Compound & Space group & System & Method & Remark & Electron affinity [eV] \\
\hline
Br2Cl4PdTl2 & I4/mmm & (100) facet, 10.4 Å thick film & DFT (LDA) & - & 6.2 \\
SSnTe & Imma & (110) facet, 8.3 Å thick film & DFT-r2SCAN & doubtful: this method may have relaxed the cell to another structure than the given one & 5.0 \\
MoSSe & Pmma & 2D form, 2 layers thick & rev-vdW-DF2 & - & 4.4 \\
Ag2CaGeS4 & I222 & (100) facet, 6.8 Å thick film & DFT-HSE06 & - & 4.1 \\